Zr4Y2O11 (Cm) | r2SCAN meta-GGA | net magnetization 0.00 Bohr magnetons per atom
AsSe2 (C2/m) | r2SCAN meta-GGA | mass per unit volume 5.14 g/cm³ | E_hull (compound itself excluded from the hull) 71 meV/atom | cohesive energy 2.69 eV atom⁻¹